First-principles data

Ta2AuAl (space group I4/mmm) | DFT-r2SCAN | B0: 191 GPa
CaCuZnGe2 (space group I-4m2) | DFT-r2SCAN | B0: 79 GPa
Ti3Pd4Si4 (space group Immm) | DFT-r2SCAN | B0: 175 GPa
Sc2HfPd (space group P4/mmm) | MACE-MPA-0 (machine-learned potential) | B0: 89 GPa
Cs2CuBrCl6 (space group I4/mmm) | PET-OMAD-S (machine-learned potential) | B0: 15 GPa
LuAuAg (space group I4mm) | DFT-PBEsol | B0: 112 GPa
Ta4V2FeCo (space group P4/mmm) | SevenNet-0 (machine-learned potential) | B0: 240 GPa
BAl3P3As (space group P3m1) | GFN1-xTB (tight binding) | B0: 84 GPa
LiTaO2 (space group P63/mmc) | DFT-PBEsol | B0: 173 GPa
RhGa2Al6 (space group P-62m) | DFT-PBEsol | B0: 91 GPa
MgCdBe2Se4 (space group P3m1) | DFT-r2SCAN | B0: 60 GPa
Pd5Li2Sb (space group I4/mmm) | DFT-PBEsol | B0: 118 GPa
Zn2MnWO6 (space group P21/c) | PET-OMat-S (machine-learned potential) | B0: 141 GPa
C3H5Br5NNb (space group Pna21) | HSE06+D3(BJ) | B0: 9 GPa
silica (SiO2) (space group P21) | DFT-PBEsol | B0: 18 GPa; vs measured: SiO2 (amorphous, fused silica): bulk modulus 36.6 GPa
ZrNi3Ge2Si2 (space group Pm) | DFT-PBEsol | B0: 138 GPa
ordered InAs0.2Sb0.8 (space group R-3m) | PET-MAD-S 1.6 (machine-learned potential) | B0: 53 GPa
Pd3Pt2Ni3 (space group R3m) | PET-OMat-S (machine-learned potential) | B0: 192 GPa
MoAu7 (space group P-6m2) | PET-OMat-S (machine-learned potential) | B0: 135 GPa
MgCd2ZnSe4 (space group P-42m) | PET-MAD-S 1.6 (machine-learned potential) | B0: 51 GPa
Hf3Te2Se (space group R32) | PET-OMat-S (machine-learned potential) | B0: 117 GPa
RhCoHgAl (space group F-43m) | DFT-r2SCAN (remark: doubtful: the cells may be in different spin or electronic states, so their differences needn't come from the stated change) | B0: 151 GPa
Sn5C4O (space group R-3m) | DFT-PBEsol | B0: 135 GPa
MnFe3Sn4 (space group R3) | PET-OMat-S (machine-learned potential) | B0: 109 GPa